Calculated properties

compound & space group & method & volume [Å³/atom] \\
\hline
cesium selenide & #129 & r2SCAN+rVV10 & 43.9 \\